DFT results

We ran r2SCAN meta-GGA on hexagonal Ti₃Se₃S in P6₃/m and found that its density ρ is 4.73 g/cc, its E_hull (compound itself excluded from the hull) is -26 meV atom⁻¹, its energy of cohesion is 4.98 eV/atom and its density of states at the Fermi level is 0.29 per eV per atom. When RbLiSn2Te3 in R3m is calculated with r²SCAN+rVV10, the density ρ is 5.15 g/cc, the E_hull (compound itself excluded from the hull) is 48 meV atom⁻¹ and the energy of cohesion is 3.08 eV/atom. We ran r²SCAN+rVV10 on tetragonal potassium tetrabromoaluminate in I4₁/a and found that its density ρ is 3.28 g/cc and its energy of cohesion is 3.32 eV/atom. We ran r²SCAN+D4 on paraelectric antimony sulfoiodide and found that its density ρ is 5.08 g/cc and its E_hull (compound itself excluded from the hull) is -33 meV atom⁻¹. In the lab, it shows a density of 5.33 g/cm³ (308 K, X-ray). We ran DFT (PBE) on orthorhombic La-Yb-Rh compound La₂YbRh₂ in Cmmm and found that its density ρ is 8.07 g/cc, its E_hull (compound itself excluded from the hull) is 41 meV atom⁻¹, its energy of cohesion is 4.90 eV/atom and its density of states at the Fermi level is 0.90 per eV per atom. We ran r2SCAN meta-GGA on rhombohedral Ti-Be-Zn compound Ti₂Be₃Zn in R-3m and found that its density ρ is 4.35 g/cc, its E_hull (compound itself excluded from the hull) is 15 meV atom⁻¹, its energy of cohesion is 3.95 eV/atom and its density of states at the Fermi level is 0.36 per eV per atom. We ran r2SCAN meta-GGA on half-Heusler MgPdSb in F-43m and found that its density ρ is 6.72 g/cc, its E_hull (compound itself excluded from the hull) is -52 meV atom⁻¹, its energy of cohesion is 3.45 eV/atom and its density of states at the Fermi level is 0.40 per eV per atom. When tetragonal sodium thallium selenide (Na₃TlSe) in I4/mmm is calculated with r²SCAN+rVV10, the density ρ is 4.46 g/cc, the E_hull (compound itself excluded from the hull) is 60 meV atom⁻¹, the energy of cohesion is 2.45 eV/atom and the density of states at the Fermi level is 0.13 per eV per atom. When Y3ThCoC3 in Imm2 is calculated with r2SCAN meta-GGA, the density ρ is 6.66 g/cc, the E_hull (compound itself excluded from the hull) is 42 meV atom⁻¹, the energy of cohesion is 6.09 eV/atom and the density of states at the Fermi level is 0.54 per eV per atom. We ran optB86b-vdW on trigonal lithium copper hydride (Li₂Cu₃H) in P-3m1 and found that its density ρ is 5.45 g/cc, its E_hull (compound itself excluded from the hull) is 55 meV atom⁻¹ and its density of states at the Fermi level is 0.20 per eV per atom. When tetragonal lithium thallium chloride (LiTlCl₄) in I-4 is calculated with r²SCAN+rVV10, the density ρ is 3.69 g/cc, the E_hull (compound itself excluded from the hull) is 51 meV atom⁻¹ and the energy of cohesion is 2.82 eV/atom. We ran DFT (PBE) on orthorhombic BaAu₂GeSe₄ in I222 and found that its density ρ is 6.53 g/cc, its E_hull (compound itself excluded from the hull) is -14 meV atom⁻¹ and its energy of cohesion is 3.47 eV/atom.